Computed values

GeCrTe3, freestanding sheet by PW91 → magnetic moment per atom 0.6 μB/atom
GeSiO4 (C2221), (110) surface, 5.0 Å film by vdW-DF-cx (remark: doubtful: it includes the strain energy of another functional's geometry) → surface energy γ 0.7 J/m²
β-molybdenum digermanide (No. 139) by DFT-PBE → electronic density of states near the Fermi level (within about 0.2 eV) 0.253 states/eV per atom, Fermi velocity averaged over the Fermi surface 3.868 10⁵ m/s
(0 1 0)-oriented MoW2Ta surface (No. 35), film 4.5 angstroms in thickness by PET-OMAD-S (machine-learned potential) → surface energy γ 3.0 J/m²
SnZnCTe (No. 160), neutral Sn-on-Zn antisite defect (SnZn), 28-atom cell, μi = μi(pure element) by PET-MAD-S 1.6 (machine-learned potential) → E_form 1.8 eV
LiTlIBr (No. 160) by DFT-PBE → calculated band-gap energy 1.9 eV
(11-20)-oriented Zn2PI surface (No. 160), film 4.0 angstroms in thickness by DFT-PBE (remark: doubtful: it includes the strain energy of another functional's geometry) → surface energy γ 0.2 J/m²
HfWC, (11-20) film, about 8 Å thick by DFT-PBE → unit cell dimension a 5.030 Å, lattice parameter b 5.407 Å, mean NN distance 2.115 Å, out-of-plane distance between the outermost atoms 6.332 Å
BSbO4 (I41/amd), Mo substituting for Sb, 12.5% Mo by B3LYP (remark: doubtful) → calculated largest energy gap near the Fermi level 2.153 eV
tetragonal barium peroxide (No. 139), Na replacing Ba (NaBa), 1 of 8 replaced by DFT-PBEsol → unit cell dimension a 3.770 Å, length of lattice vector c 6.700 Å, average distance from the impurity site to the 10 nearest atoms 2.707 Å, relative change in volume per atom -0.930 %
FeSi-type RuSi (P213) by DFT-PBE → unit cell dimension a 4.734 Å [expt.: a = 4.703 Å (FeSi type)]
(1 0 1)-oriented Pb2Pd surface (No. 140), film 6.7 angstroms in thickness by DFT-PBEsol → surface energy γ 0.7 J/m²